First-principles data

formula & case & method & remark & C_Q(⁷¹Ga) [MHz] & asymmetry parameter of the nuclear quadrupole interaction \\
\hline
amorphous InGaZnO₄ with a low mass density of 4.75 g cm⁻³ & Ga atom (bonded to 4 O at 1.84 to 1.93 Å), no defects, quench #2 & DFT-r2SCAN & such values missed their lab check; a learned potential made the glass & 35.1 & 0.18 \\